First-principles data

gas-phase dissociation TiCp(NH2)2 → TiCp(NH2) + NH2
functional: ωB97M-V//ωB97X-D3(BJ)
remark: not checked against measurements
bond dissociation energy at 0 K: 3.86 eV

amorphous In-Ga-Zn-O (In:Ga:Zn = 2:1:1), O atom (bonded to 2 In, 1 Ga and 2 Zn; to 2 In, 1 Ga and 1 Zn without the defect; 1.79 Å from the defect) at an O vacancy (charge +2; the missing O was bonded to 1 In, 1 Ga and 2 Zn; nearest metals Zn at 1.9 Å, Ga at 2.0 Å, In at 2.0 Å, Zn at 2.7 Å and Zn at 3.7 Å)
functional: DFT-r2SCAN
remark: not checked against measurements; a learned potential made the glass; includes a lasting rearrangement of the glass; without the cell's charged background, about 0.2 eV higher per unit of positive charge; with the core hole its sign may differ
O 1s BE shift (initial state only) vs. mean O BE of the defect-free film: 0.88 eV
initial-state contribution to the O 1s binding energy shift, referenced to the same atom with no defect present: 1.05 eV

otherwise H-terminated Si(001)-2×1, band of the symmetric Si-H stretch of SiH3 bonded to Ge (mixed with the antisymmetric Si-H stretch of SiH3 bonded to Si; 2 modes per cell) at the reacting site after the step Si2H6(g) → SiH3* + SiH3* (at neighbouring atoms of two dimers in one row (bare Si and bare Ge)), 2.4 nm² cell
functional: rev-vdW-DF2
remark: not checked against measurements; the product may have lower forms
out-of-plane IR intensity per cell: 26 km/mol

OH-terminated amorphous HfO2 (6.7 OH nm⁻²), reaction [C4H9O3P]H* + MoO2Cl2 → [C4H9O3P]MoOCl2(OH)* at a full inhibitor layer of butylphosphonic acid (bound by BuPO3H2 + OH* → PC4H10O3* + H2O; 3.3 per nm²), less one molecule per cell,, 1.19 nm² cell, gas at 10 Pa
functional: transition-state theory on HSE06-D3(BJ)//r2SCAN+rVV10
remark: not checked against measurements; one patch of a glass that a learned potential made; the product can fall back, so it assumes a further step that takes 1 s; with estimated vibrations
log10 of the net rate per site in s⁻¹ at 250 °C, ignoring competing reactions: -5.1
log10 of the net rate per site in s⁻¹ at 400 °C, ignoring competing reactions: -7.0
log10 of the net rate per site in s⁻¹ at 550 °C, ignoring competing reactions: -8.2